Simulation summary

| Crystal | Symmetry | Functional | S-site bond length averaged over the 5 nearest neighbours [angstrom] |
|---|---|---|---|
| La2NSF | C2/m, no. 12 | r2SCAN | 3.031 |